Computed values

- wurtzite ZnO with 50% Mg on the cation sublattice, the Mg atoms occupying only every other basal plane, fully relaxed Zn24Mg24O48 supercell: PBEsol (remark: not checked against measurements) lattice constant a 3.265 Å, lattice constant c 5.123 Å
- wurtzite GaN with Mg on 16.7% of the cation sites and Ti on 16.7% of the cation sites, stress-free, one quasi-random Ga32Mg8Ti8N48 cell: PBEsol (remark: not checked against measurements) lattice constant a 3.233 Å, lattice constant c 5.184 Å
- Ruddlesden-Popper Sr2TiO4, (001) film clamped to the lattice of SrMoO3, space group Fmm2, the ideal Ruddlesden-Popper cell's axes a ≤ b: LDA (remark: not checked against measurements; its symmetry isn't settled) lattice constant a 3.919 Å, lattice constant b 3.919 Å, lattice constant c 12.205 Å, volume per formula unit 93.73 Å³, mean bond angle at the anions that join octahedra 179.4 degrees
- layered hexagonal phase of AlN containing magnesium at 4.17% and silicon at 4.17% of the cation sites, constrained to stay flat, relaxed lattice parameters and positions (zero stress), one Al44Mg2Si2N48 SQS, no configurational averaging: PBEsol (remark: not checked against measurements) lattice constant a 3.304 Å, lattice constant c 4.144 Å